the reaction CoH(PF3)4* → Co(PF3)4* + H* on Si-terminated CoSi2(111) precovered with 2.7 N(CH3)2 per nm², 1.49 nm² cell | rev-vdW-DF2 | Co-H distance in the transition state (breaking bond) 1.93 Å | magnitude of the transition state's imaginary frequency (rigid slab) 625 cm-1 | net Bader charge on the adsorbate in the transition state -0.68 e | zero-point correction to the forward barrier -0.13 eV